DFT results

r2SCAN run on amorphous In-Ga-Zn oxide (In:Ga:Zn = 2:1:3), O atom (bonded to 4 In; 2.80 Å from the defect) at interstitial H (charge +1; as a hydroxyl; nearest metals Zn at 2.4 Å, In at 2.7 Å, In at 2.7 Å, Zn at 2.9 Å and Zn at 3.0 Å) (remark: not checked against measurements; a learned potential made the glass; without the cell's charged background, about 0.2 eV higher per unit of positive charge; with the core hole its sign may differ) finished: O 1s XPS binding energy shift (initial-state approximation) referenced to the mean of all O sites in the defect-free film = -0.04 eV, O 1s BE shift (initial state only, same atom, defective minus pristine) = 0.20 eV
rev-vdW-DF2 run on the reaction Si2H6* → SiH3SiH2* + H* on Si-terminated NiSi2(111) precovered with 9.5 Cl per nm², 1.15 nm² cell (remark: this method missed its lab check on clean surfaces' barriers; the surface itself rearranges; the layer rearranges into a higher form than its reference, and a lower one may exist) finished: forward activation barrier from the adsorbed reactant = 1.56 eV, reverse reaction barrier with respect to separately adsorbed products = 0.97 eV, transition-state energy referenced to the vapour-phase reactant = 1.30 eV
PBEsol run on single Ir adatom on the fcc Ir (210) surface, surface reconstruction not considered (remark: not checked against measurements; this ideal face wouldn't be stable in equilibrium) finished: formation energy with respect to the bulk = -0.20 eV
HSE06 ΔSCF on r²SCAN+rVV10 geometries run on aminated monoclinic HfO2(001) with 3.8 × 10¹⁴ cm⁻² bridging NH2 and 3.8 × 10¹⁴ cm⁻² bridging OH, O atom (bonded to 2 H, and to Hf of the surface; donating an H bond to O) of intact adsorbed H2O, coverage = 0.95/nm2 (remark: not checked against measurements; the surface is metastable, as it has a lower form; at best metastable, as a reacted form is lower) finished: O 1s core-level shift with respect to O bound to 2 H atoms in gaseous H2O = -1.26 eV
transition-state theory on r²SCAN+rVV10 run on lone Mg adatom on stepped Al(111) at the B step (triangular microfacet) (remark: this method missed its lab check on barriers) finished: per-path rate constant for hopping along the foot of the step at 25 °C = 4.1e+07 s⁻¹, per-path rate constant for hopping along the foot of the step at 100 °C = 3.9e+08 s⁻¹, per-path rate constant for hopping along the foot of the step at 250 °C = 5.2e+09 s⁻¹, per-path rate constant for hopping along the foot of the step at 400 °C = 2.2e+10 s⁻¹
r2SCAN run on zirconium boride (P6/mmm, No. 191), gold incorporated on the boron sublattice, Δμi ≤ 0 and vacancy E_f ≥ 0 as the only bounds on the rich limits, no limits from other compounds (remark: not checked against measurements; may not be converged with the cell's size) finished: dissolution energy of Au from bulk Au (Zr-rich) = 3.18 eV, dissolution energy of Au from bulk Au (B-rich) = 4.78 eV
r²SCAN+rVV10 run on β-Si3N4(0001) surface terminated with 6.0 NH2 and 6.0 NH per nm², band of the Si-N stretch of NH2 bonded to Hf and Si (the higher in wavenumber of 2 such; one mode per cell) at the reacting site before the step N-HfCl2(NH2)* + NH3 → N-HfCl(NH2)2* + HCl (earlier: HfCl4 binds at N-H and loses Cl as HCl, then NH3 replaces the grafted group's Cl with NH2, releasing HCl), simulation cell of 1.5 nm² finished: mean length of the bonds involved in the stretch = 1.736 Å, longitudinal interatomic force constant (Cartesian IFC) of the bond = 19.4 eV/Å², proportion of the band due to the named motion = 71 %
r²SCAN+rVV10 run on monolayer SiGeSeTe adopting the SnS structure, with Si and Se located above Ge and Te, polar input structure, geometry optimized (remark: not checked against measurements; the polarization's branch is taken from another method; another form is lower than the polar one) finished: in-plane component of the 2D polarization = 507 pC/m, effective charge per metal atom averaged over the polar displacement = 5.1 e